Crystal & Method & Remark & log10(k$_1$/s⁻¹), forward step, T = 200 °C & log10(k$_1$/s⁻¹), forward step, T = 300 °C & log10(k$_1$/s⁻¹), forward step, T = 400 °C & log10 of the site-normalized backward rate constant in s⁻¹ at unit coverages, 300 °C \\
\hline
surface reaction CH$_2$_ads → CH_ads + H_ads on single-crystal Rh(100) & harmonic transition-state theory on r2SCAN+rVV10//rev-vdW-DF2 & the same calculation in rev-vdW-DF2 missed its lab check on barriers & 13.0 & 13.1 & 13.1 & 5.5 \\